Calculated properties

formula	symmetry	theory	remark	net spin moment [μB per atom]
Ti₃SiC₂ MAX phase	-	r²SCAN	-	0.00
tetragonal Sc₅TlGa₂	#140	r²SCAN	the magnetic order is undecided	0.18
tetragonal Ca₂AlO₄	#139	r2SCAN+rVV10	-	0.14
Mn7GeN2	Fm-3m	r2SCAN+rVV10	-	0.34
Zr3Pt4Sb4	I-42m	r²SCAN	-	0.00
cubic CaMgCu₄	#216	r²SCAN	-	0.00
triclinic CuNiCr₂O₈	#2	r2SCAN+U+rVV10	-	0.00
Ti6Zn7	R-3m	r²SCAN	the magnetic order is undecided	0.00
tetragonal Ca₂CoSi₂O₇	#113	r2SCAN+U	-	0.00
delafossite CuGaO₂	#166	r2SCAN+rVV10	-	0.00
C49 TiSi₂	#63	r2SCAN-L	-	0.00
CuIn24As7Se48	P1	r2SCAN+rVV10	-	0.00